Computed values

r2SCAN+rVV10+SOC gives a single Ti adatom on a free-standing MoS2 (2H) monolayer at 2% biaxial compression (remark: such values missed their lab check) a transition level ε(+2/+1) measured from the VBM of -0.01 eV, a transition level ε(+2/+1) measured down from the CBM of 1.93 eV and an absolute (+2/+1) transition level (vacuum level = 0) of -6.04 eV.